First-principles data

CsEuMgS3 in Cmcm, orthorhombic by r2SCAN+rVV10 -> formation energy -1.77 eV/atom
In3La4Zn in P4/mmm, tetragonal by r2SCAN -> formation energy -0.56 eV/atom
Sc3Pd4Ge4 in Immm by r2SCAN -> formation energy -0.86 eV/atom
Tl2TiCl2F4 in C2/m by r2SCAN -> formation energy -2.53 eV/atom
CaLiPt2Si2 in P-3m1, trigonal by r2SCAN -> formation energy -0.93 eV/atom
RbPa2Se5 in Immm by r2SCAN+rVV10 -> formation energy -1.62 eV/atom
BFS in P2_1/m, monoclinic by r2SCAN+rVV10 -> formation energy -1.54 eV/atom
AsCo2NY in Cmcm, orthorhombic by r2SCAN -> formation energy -0.78 eV/atom
AlAu2Mg3 in Immm, orthorhombic by r2SCAN -> formation energy -0.43 eV/atom
Au7Sn in C2/m by r2SCAN -> formation energy 0.01 eV/atom
ordered Hf0.5Ti0.5As in P-3m1, trigonal by r2SCAN -> formation energy -1.08 eV/atom
Zn2AsCl in I-42d by r2SCAN -> formation energy -0.62 eV/atom